Simulation summary

α-cristobalite SiO2(101) with 4.9 single silanols per nm², band of the bend of NH bonded to Mo and N (mixed with the rock of NH2 bonded to N; the higher in wavenumber of 2 such; one mode per cell) at the reacting site after the step O-MoCl4* + N2H4 → O-MoCl3(NHNH2)* + HCl (earlier: MoCl5 binds at O-H and loses Cl as HCl), 1.6 nm² cell | r2SCAN+rVV10 (remark: such values missed their lab check in r2SCAN+rVV10; the product may have lower forms) | harmonic wavenumber: 1488 cm-1